DFT results

Task: estimate the SevenNet-0 (machine-learned potential) result for Sr4Sn2PO7 (space group Cmm2) (far pair).
Answer: pair interaction energy E_int (negative values indicate attraction) -0.483 eV

Task: estimate the r²SCAN result for the (100) face of LaGe (space group Cmcm) (film thickness 6.8 Å).
Answer: E_vac − EF 3.43 eV

Task: estimate the GGA-PBEsol result for Sr2In3GaO8 (space group R-3m).
Answer: formation energy from the elements -2.02 eV/atom

Q: What does r²SCAN give for a neutral In-on-Al antisite in Sc3InAl2N6 (space group P-3m1) (48-atom cell)?
A: The calculated largest energy gap near the Fermi level is 1.658 eV and the calculated energy gap between occupied and unoccupied states is 1.658 eV.

Q: What does SevenNet-0 (machine-learned potential) give for SrNi3Ge2 (space group P63/mmc)?
A: The formation energy from the elements is -0.47 eV/atom.

Q: What does GGA-PBEsol give for the (0001) face of Co2CuSn4 (space group R-3m) (film thickness 8.7 Å)?
A: The surface energy γ is 0.92 J m-2.

Task: estimate the r²SCAN result for Te substituting for Bi (site 1 of 2) in CaBiO3 (space group R3) (1 in 6).
Answer: length of lattice vector a 5.900 Å, lattice parameter c 14.77 Å, average of the 6 shortest interatomic distances from the doping site 2.240 Å and lattice volume change on a per-atom basis 0.256 %

Task: estimate the r²SCAN result for the Cr_Mn defect in MnPt4PdAs (space group P4/mmm) (1/4 substitution).
Answer: energy of substitution 0.90 eV

Q: What does HSE give for the (11-20) face of GaB3N3P (space group P3m1) (film thickness 4.3 Å)?
A: The mean nearest-neighbor separation is 1.586 Å, the geometric slab thickness excluding atomic radii is 3.548 Å and the minimum interatomic distance is 1.411 Å.

Task: estimate the r²SCAN result for the (110) face of LaYInGa (space group F-43m) (film thickness 5.3 Å).
Answer: calculated band gap Eg 0.00 eV

Task: estimate the PET-OMAD-S (machine-learned potential) result for the Al_Si defect in a sheet of SiTe (1/18 substitution).
Answer: energy of substitution -0.63 eV

Q: What does PET-OMat-S (machine-learned potential) give for the Ag_Ni defect (site 1 of 4) in NbNi9Si2 (space group P4/mmm) (1/36 substitution)?
A: The energy of substitution is 2.17 eV.

Q: What does r2SCAN+D3(BJ) give for a nanosheet of ZrTiSe2Te2?
A: The DOS near EF (about ±0.4 eV) is 0.309 states/eV per atom.

Q: What does r²SCAN give for the P_N defect (5-fold site) in K2BC3N3 (space group Fdd2) (1/12 substitution)?
A: The energy of substitution is 2.05 eV.

Task: estimate the vdW-DF-cx result for the (11-20) face of MgZnSSe (space group R3m) (film thickness 8.0 Å).
Answer: electron affinity (EA) 3.28 eV

Task: estimate the MACE-MPA-0 (machine-learned potential) result for VWB4 (space group Pmmm).
Answer: mean atomic volume 8.3 Å³ per atom